Calculated properties

According to rev-vdW-DF2//r2SCAN+rVV10, the reaction O-H* + Ru(EtCp)(NC4H4) → O-Ru(EtCp)* + pyrrole (Ru(EtCp)(NC4H4) = (ethylcyclopentadienyl)(pyrrolyl)ruthenium) at a full inhibitor layer of (dimethylamino)trimethylsilane (bound by SiMe3(NMe2) + H* → SiC3H9* + C2H7N; 0.7 per nm²) on methylated a-SiO2 (SiOCH model) with 2.8 Si-CH3 and 1.4 OH per nm² (1.45 nm² supercell) (remark: not checked against measurements; from a constrained structure, not a true saddle; one patch of a glass that a learned potential made; the slab may have a lower form; the true top may be higher) has a transition-state energy referenced to the reactants at infinite separation of 0.51 eV, a reaction barrier from the adsorbed state of 1.12 eV and a transition-state destabilization by the inhibitor (positive if raised), inhibited minus uninhibited surface at their respective best sites of 0.35 eV.